Within r2SCAN+rVV10 on rescaled r2SCAN geometries, Br at a vacancy trap on the Pt sublattice of platinum dialuminide (Fm-3m, No. 225) (Br coordinated by 8 Al, vacancy formation energy included, Br from HBr releasing H2, removed Pt referenced to elemental Pt) (remark: not checked against measurements) is found to have a solution energy without ZPE correction of 2.92 eV and an E_sol incl. r2SCAN ZPE of 2.91 eV. Within r2SCAN+rVV10 on rescaled r2SCAN geometries, interstitial bromine in vanadium disilicide (P6222, No. 180) (energetically most favorable site, Br dislodges Si and takes its place, 5 V and 9 Si around Br, host Si moved off regular sites, for HBr decomposing to dissolved Br and free H2) (remark: not checked against measurements; the lowest interstitial has a host atom off its site, which may take a high barrier to reach; in the undisturbed crystal it would dissolve less, bind to vacancies much more strongly and perhaps move faster) is found to have a solution energy without ZPE correction of 8.41 eV and an E_sol incl. r2SCAN ZPE of 8.41 eV. A lanthanum substitutional on titanium in titanium mononitride (Fm-3m, No. 225) was studied in RPBE on r2SCAN geometries (remark: not checked against measurements), where its dissolution energy of La with elemental bulk La and Ti as reference states equals 4.41 eV. Interstitial vanadium in titanium monosilicide (Pnma, No. 62) was studied in RPBE on r2SCAN geometries (remark: not checked against measurements), where its solution energy of V relative to bulk V equals 4.39 eV.